Calculated properties

Compound & Case & Functional & Remark & Result \\
\hline
bare W(110) & reaction [C8H17S]* + Mo(CO)6 → [C8H17S]Mo(CO)5* + CO at a full inhibitor layer of 1-octanethiol (bound by OctSH → C8H17S* + ½ H2; 6.1 per nm²), 1.48 nm² cell & optB88-vdW//r2SCAN+rVV10 & not checked against measurements; from a constrained structure, not a true saddle & E$_{TS}$ − E(separated reactants) 4.79 eV; energy barrier with respect to the adsorbed state 5.20 eV \\
native oxide of molybdenum, modeled as amorphous MoO$_3$ with 4.1 OH per nm² & MoO2Cl2 adsorbed on a full inhibitor layer of pyridine (bound by pyridine → C5H4N* + H*; 2.0 per nm²), A = 1.46 nm² per cell & rev-vdW-DF2//r2SCAN+rVV10 & not checked against measurements; a structure isn't fully relaxed; its electronic state is in doubt; one patch of a glass that a learned potential made & molecular adsorption energy (negative if bound) -1.61 eV \\